Calculated properties

| compound | symmetry | system | theory | remark | highest optical phonon frequency at Γ [cm-1] |
|---|---|---|---|---|---|
| In₃Al₃P₂Sb₄ | P3m1, trigonal | on the lattice of Ga3Al3P2Sb4 | r²SCAN | without LO-TO splitting | 466 |
| BaHgAsH | P4/nmm, tetragonal | -1.5% biaxial strain in the (001) plane | PET-MAD-S 1.6 (machine-learned potential) | without LO-TO splitting | 759 |